r2SCAN with HSE06 band edges predicts that a TiSe/AlSb(001) stack (remark: this method failed its lab check) has a Schottky barrier height for electrons of 1.25 eV and a Schottky barrier height for holes of 0.32 eV.

HSE gives Al(001)/GaAs(001) interface with As termination and Mg on the Ga site (1.56 x 10^14 cm^-2) (remark: an idealized interface; the same calculation in r2SCAN failed its lab check on Si and Ge) an energy difference ΔE (Ga site in the bulk-like region of GaAs minus main interfacial site) of 0.62 eV, an energy difference ΔE when replacing Ga in the fourth GaAs atomic layer, measured from the main interface site of 0.32 eV and an energy change on moving the impurity from the main interface site to the Ga site in the second atomic layer of GaAs of 0.00 eV.

r2SCAN+rVV10 with HSE06 band edges predicts that P4/nmm CuMnAs(100) on P63/mmc BN(0001) (remark: this method failed a lab check: a barrier's change between two metals on one substrate) has a Schottky barrier height for electrons of 2.43 eV and a Schottky barrier height for holes of 3.09 eV.

r2SCAN+rVV10 gives monoclinic MoO2(100) grown on cubic Ba2MgWO6(111) (remark: this method failed a lab check: work of separation) a W_sep of 1.17 J m⁻².